DFT results

| formula | symmetry | system | method | remark | isotropic hyperfine parameter a for ¹¹B [MHz] | axial part b of the boron-11 hyperfine tensor (where A∥ = a + 2b) [MHz] | ¹¹B nuclear quadrupole coupling eQV_zz/h [MHz] | ∫(ρ↑ − ρ↓) dV over the atom's Voronoi cell [electrons] |
|---|---|---|---|---|---|---|---|---|
| h-BN | P63/mmc | Al on B's site next to N on B's site, at the measured lattice, charge -1, spin 1/2, about C1 symmetry, nucleus: B with 3 N at 1.48 to 1.50 Å, with the most spin | PBEsol on HSE06 geometries | this charge is never the stable one; a lower, rearranged state exists | 38.1 | 18.2 | 1.39 | 0.291 |